Calculated properties

revTPSS gives zirconium monosulfide (P-62m) (remark: doubtful: it includes the strain energy of another functional's geometry) a formation energy of -1.4 eV/atom.
PET-MAD-S 1.6 (machine-learned potential) predicts that ZnPbAsSb (Cc) has a formation energy of -0.1 eV/atom.
BEEF-vdW gives Au2CuY (I4/mmm) a formation energy of -0.5 eV/atom.
DFT-LDA predicts that ZrSSe (C2/m) (remark: doubtful: it includes the strain energy of another functional's geometry) has a formation energy of -1.5 eV/atom.
HSE06 hybrid DFT predicts that Cd2Hg2Se3Te (P-4m2) has a formation energy of -0.5 eV/atom.
r2SCAN meta-GGA gives K2HgBr3Cl (Cm) a formation energy of -1.5 eV/atom.
MACE-MPA-0 (machine-learned potential) gives OsSrK2O6 (Fm-3m) a formation energy of -1.8 eV/atom.
r2SCAN meta-GGA gives B4N3P (P3m1) a formation energy of -0.6 eV/atom.
HSE06 hybrid DFT predicts that AlCu2Mo (P4/mmm) has a formation energy of 0.0 eV/atom.
DFT (PBEsol) predicts that TiZrNi2O6 (R3) has a formation energy of -2.2 eV/atom.
PET-OMAD-S (machine-learned potential) predicts that Zn4BeSe5 (R3m) has a formation energy of -0.7 eV/atom.
DFT (PBEsol) gives A15 V3Ir (Pm-3n) a formation energy of -0.5 eV/atom.
r2SCAN+SOC predicts that Cu2SiSe3 (Cc) has a formation energy of -0.4 eV/atom.
r2SCAN meta-GGA gives CoGe2Al6 (P-62m) a formation energy of -0.1 eV/atom.
WC gives ordered AlAs0.4Sb0.6 (R3m) a formation energy of -0.2 eV/atom.
BEEF-vdW gives BaLa2Fe (R3m) a formation energy of 0.2 eV/atom.